Crystal, Case, Method, Remark, Segregation energy from a substitutional site in bulk CoSi2 (negative if bound) (most stable site) [eV]
Mn replacing Co at the coincident-site interface formed by Si-terminated CoSi2(111) and Ta-terminated WC-type TaN(0001), "Γ = 1/0.86 atoms/nm², 7:12 interface supercell, twisted by 10.9°, TaN lattice strained -2.2% and -2.2%", r2SCAN, "not checked against measurements; an idealized interface, with no sites tried inside the TaN", -0.82